Calculated properties

- beta-Ga$_2$O$_3$ (No. 12), nitrogen at an interstitial site (N$_{i}$), charge state 0, 1 unpaired electron, defect density 1e20 cm⁻³, isotropic average: PBEsol (partly with r2SCAN force constants) + T-matrix and Boltzmann transport (remark: the same calculation in r2SCAN missed its lab check; leaves out scattering by the defect's spin or reorientation; probably a little high, from the phonon mesh) reduction of the lattice thermal conductivity at 300 K 11 %, added thermal resistivity at 300 K 7.3 m K/kW
- zinc-blende GaAs (F-43m), interstitial Co, charge +1, 2 unpaired electrons, no free-carrier scattering, 1e20 defects/cm³: HSE06 (partly with r2SCAN force constants) + T-matrix and Boltzmann transport (remark: the same calculation in r2SCAN missed its lab check on dopants that give free carriers; the defect's scattering is probably a little low; leaves out scattering by the defect's spin or reorientation) reduction of the lattice thermal conductivity at 300 K 22 %, added thermal resistivity at 300 K 6.3 m K/kW
- wurtzite BeO (No. 186), lanthanum atom occupying a beryllium lattice site (LaBe), defect charge +1, conc. 1E20 cm-3, w/o free-carrier scattering, directional avg.: r2SCAN + T-matrix and Boltzmann transport (remark: this method missed its lab check on dopants that give free carriers; the defect's scattering is probably a little low) reduction of the lattice thermal conductivity at 300 K 69 %, added thermal resistivity at 300 K 6.2 m K/kW
- ZnO, aluminum at an interstitial site (Al$_{i}$), defect charge +3, conc. 1E20 cm-3, w/o free-carrier scattering, directional avg.: r2SCAN + T-matrix and Boltzmann transport (remark: this method missed its lab check on dopants that give free carriers; the defect's scattering is probably a little low; rough, as an atom is too loosely held to be harmonic; its structure depends on the supercell's size) reduction of the lattice thermal conductivity at 300 K 59 %, added thermal resistivity at 300 K 30 m K/kW
- cubic diamond (C), copper at an interstitial site (Cu$_{i}$), defect charge -2, spin moment 1 μ$_B$, 1×10²⁰ defects per cm³, phonon-electron scattering not included: PBEsol (partly with r2SCAN force constants) + T-matrix and Boltzmann transport (remark: the same calculation in r2SCAN missed its lab check on dopants that give free carriers; leaves out scattering by the defect's spin or reorientation; from a small supercell, whose images affect the defect strongly) reduction of the lattice thermal conductivity at 300 K 86 %, added thermal resistivity at 300 K 2.7 m K/kW
- MgO, iron at an interstitial site (Fe$_{i}$), defect charge +3, spin moment 5 μ$_B$, concentration 1·10²⁰ cm⁻³, neglecting scattering by free electrons and holes: HSE06 (partly with r2SCAN force constants) + T-matrix and Boltzmann transport (remark: the same calculation in r2SCAN missed its lab check on dopants that give free carriers; the defect's scattering is probably a little low; leaves out scattering by the defect's spin or reorientation) reduction of the lattice thermal conductivity at 300 K 46 %, added thermal resistivity at 300 K 16 m K/kW